Computed values

| Crystal | Space group | Theory | Plasma energy ħω_p [eV] | Fermi-surface rms average of v$_{F}$ [×10⁵ m/s] | ρλ [×10⁻¹⁶ Ω m²] | Lowest free-carrier plasma energy [eV] | max. plasma freq. [eV] | Resistivity scaling figure of merit ρλ for the best axis [×10⁻¹⁶ Ω m²] |
|---|---|---|---|---|---|---|---|---|
| Sr$_{2}$RhPdGa$_{4}$ | Amm2 | r2SCAN meta-GGA | 4.29 | 5.82 | 16.4 | 3.38 | 4.84 | 13.5 |
| LaMg$_{12}$ | I4/mmm | r2SCAN meta-GGA | 4.12 | 6.77 | 21.3 | 3.37 | 5.32 | 13.8 |
| YMgPd$_{2}$As$_{2}$ | P6$_{3}$/mmc | r2SCAN meta-GGA | 4.44 | 7.85 | 20.1 | 3.34 | 6.08 | 11.1 |
| Ca$_{2}$Au$_{5}$Sn | I4mm | r2SCAN meta-GGA | 5.15 | 7.49 | 15.1 | 4.08 | 5.61 | 13.1 |
| Ag$_{2}$Au$_{6}$Sn | C2/m | r2SCAN meta-GGA | 6.34 | 11.0 | 13.9 | 5.75 | 6.72 | 12.6 |
| Sc$_{2}$SeS | P6$_{3}$/mmc | r2SCAN meta-GGA | 2.66 | 3.80 | 31.2 | 1.79 | 3.01 | 25.6 |
| NbMo4Ir5 | P4/mmm | r2SCAN meta-GGA | 7.17 | 7.40 | 7.47 | 5.63 | 7.82 | 6.14 |
| PtAu$_{2}$ | R$\bar{3}$m | r2SCAN meta-GGA | 6.97 | 8.76 | 9.16 | 6.44 | 7.22 | 8.13 |
| AgSnSeS | P4mm | r²SCAN+rVV10 | 4.96 | 8.42 | 18.3 | 1.03 | 6.03 | 12.4 |
| SrAl | R$\bar{3}$m | r²SCAN+rVV10 | 2.20 | 4.08 | 44.8 | 1.49 | 2.48 | 36.4 |
| PtSi$_{2}$ | Cmce | r2SCAN meta-GGA | 4.35 | 7.15 | 19.8 | 3.45 | 4.84 | 17.0 |
| La$_{2}$FeSi$_{2}$ | C2/m | r2SCAN meta-GGA | 1.20 | 1.60 | 60.7 | 1.02 | 1.39 | 45.8 |